First-principles data

With DFT-r2SCAN, we obtain for monoclinic KInTi2O6 (space group C2/c) a hole effective mass along [001] of 4.2 m0, an effective mass of holes in the b direction of 7.6 m0 and a hole effective mass along a* of 14 m0. Calculations on the 193Ir Mössbauer parameters of rhombohedral Sc3IrO (space group R-3c) with DFT-r2SCAN yield an isomer shift at Ir nuclei with respect to a metallic Ir absorber of 1.86 mm/s. With r2SCAN+rVV10, we obtain for Ni2CoSe6 (space group C2/m) (remark: elastically unstable) a calculated density of 6.26 g/cm^3. With DFT-r2SCAN, we obtain for orthorhombic Fe3Ir13 (space group Amm2) a volume per atom of 14 Å3/atom. With DFT-r2SCAN, we obtain for tetragonal HfNi12Al3 (space group P4/mmm) a μ0M of 0.16 T and a Fermi-level spin polarization of -71 %. With DFT-r2SCAN, we obtain for ScCr6P4 (space group P-6m2) a resistivity × MFP, worst axis of 60.2 ×10⁻¹⁶ Ω m². Calculations on tetragonal Zr3Ag5 (space group P4/mmm) with DFT-r2SCAN yield a Zr 4d PDOS per atom integrated over occupied states of 3.1, a mean energy of the filled zirconium 4d states measured from the Fermi level of -1.37 eV, an Ag 4d PDOS per atom integrated over occupied states of 9.8 and a mean energy of the filled silver 4d states measured from the Fermi level of -4.94 eV. Calculations on monoclinic Na2CaNpSe4 (space group P2/m) with r2SCAN+rVV10 yield an n-type DOS effective mass of 4.3 m0, an effective density of states in the conduction band at 300 K of 2.2e+20 cm⁻³, a ΔE to next CB (same spin) of 0.00 eV, a valence-band hole effective mass of 1.5 m0, a hole DOS effective mass of 2.4 m0 and a NV (300 K) of 9.5e+19 cm⁻³. Calculations on monoclinic Lu2BiGaS6 (space group P21/m) with r2SCAN+rVV10 yield a calculated minimum direct band gap of 2.40 eV and a calculated band gap in the presence of spin-orbit coupling of 1.86 eV. Calculations on monoclinic KCu2ICl2 (space group P21/m) with r2SCAN+rVV10 yield a shortest Cu–Cl bond length of 2.36 Å, a shortest Cu–I bond length of 2.65 Å and a shortest K–Cl bond length of 3.07 Å. With r2SCAN+rVV10, we obtain for RbGdCdTe3 (space group Cmcm) a maximum spin moment within an atomic sphere of 7.02 μ_B and a total energy of the lowest non-AM ordering minus that of the lowest AM ordering of -0.9 meV per magnetic atom. Calculations on hexagonal CoIn6Sn2 (space group P-62m) with DFT-r2SCAN yield a heat of formation of 0.1 eV per atom. Calculations on the 119Sn Mössbauer parameters of orthorhombic Cs2AgSnBr5 (space group Cmc21) with r2SCAN+rVV10 yield a Sn isomer shift relative to CaSnO3 or SnO2 of 4.16 mm/s, a QS(Sn) of 0.62 mm/s, an electric field gradient Vzz at Sn of -7.30 ×10²¹ V/m² and an electric field gradient asymmetry η at the tin nucleus of 0.41. Calculations on NaLuGeO4 (space group Pnma) with r2SCAN shifted to the HSE06 gap yield a long-wavelength refractive index of 1.74, an optical permittivity ε_opt of 3.02, a refractive index at 589 nm of 1.76, an optical anisotropy Δn in the long-wavelength limit of 0.026, a birefringence at 589 nm of 0.027 and an Abbe's number of 53. Calculations on tetragonal LaSc4Al5 (space group P4/mmm) with DFT-r2SCAN yield an Al 3p PDOS per atom integrated over occupied states of 2.3 and a mean energy of the filled aluminum 3p states measured from the Fermi level of -2.50 eV. With DFT-r2SCAN, we obtain for Ba2Bi2O5 (space group P21/c) an avg. Bader charge (Ba) of 1.58 e, an avg. Bader charge (Bi) of 1.70 e and an avg. Bader charge (O) of -1.31 e. Calculations on La2InSi (space group Amm2) with DFT-r2SCAN yield a heat of formation of -0.7 eV per atom. With DFT-r2SCAN, we obtain for Y8NiCu2 (space group C2/m) a logarithmic volume derivative of the magnetic moment of 0.91 and a bulk modulus of 52.6 GPa. Calculations on monoclinic C4H2N2NiO5S (space group P21) with r2SCAN+rVV10 yield a maximum spin moment within an atomic sphere of 1.65 μ_B, an average spin splitting in the highest 1 eV of occupied states of 0.016 eV, a mean spin-splitting energy over the first 1 eV of the unoccupied bands of 0.006 eV and a total energy of the lowest non-AM ordering minus that of the lowest AM ordering of 0.1 meV per magnetic atom. Calculations on hexagonal LaAg2 (space group P6/mmm) with DFT-r2SCAN yield an avg. Bader charge (La) of 1.47 e and an avg. Bader charge (Ag) of -0.74 e. With r2SCAN+rVV10, we obtain for tetragonal Ag3Br4 (space group I41/amd) a spectral reflectance R(λ) at 450 nm of 10 %, a spectral reflectance R(λ) at 550 nm of 8 %, a spectral reflectance R(λ) at 633 nm of 12 % and a spectral reflectance R(λ) at 650 nm of 12 %. With DFT-r2SCAN, we obtain for tetragonal Sr2MgCu3Ge4 (space group P-4m2) a volume-specific absorption cross-section σ_abs/V of a small sphere in H₂O (400–700 nm) of 25 μm²/μm³ and a volume-specific absorption cross-section σ_abs/V of a small sphere in H₂O (700–1350 nm) of 6.4 μm²/μm³. Calculations on Cu3As (space group Pm-3m) with DFT-r2SCAN yield a calculated energy band gap of 0.0 eV. With DFT-r2SCAN, we obtain for monoclinic Li4InOsO6 (space group C2) a volume per atom of 10 Å3/atom.